Calculated properties

Calculations on C6H8O4 [P1, No. 1] with r²SCAN yield an orientationally averaged effective hole mass (harmonic average) of 4.961 m_e.